When the MeCpPtMe3 + clean Rh(111) adsorption system (coverage 1.01 × 10¹⁴ cm⁻², molecular state) is calculated with r2SCAN+rVV10 (remark: partly dissociated, with a bond stretched by over 18%), the largest Δr(C–H) upon adsorption is 0.091 angstrom.
We ran DFT-PBEsol on polar orthorhombic (Pca21) HfO₂ with Sr on 3.12% of the cation sites and Mo on 3.12% of the cation sites (cell and ions relaxed to zero stress, single Hf₃₀SrMoO₆₄ SQS cell, single-domain state, 1 along the long axis, 3 along P measured from the fluorite phase) (remark: not checked against measurements) and found that its d33 is -2.0 pm/V, its d31 is -5.0 pm/V, its d32 is -1.7 pm/V, its d15 is -3.3 pm/V, its d24 is 8.7 pm/V and its piezoelectric strain coefficient d33,f of a laterally clamped film, along c is -4.03 pm/V.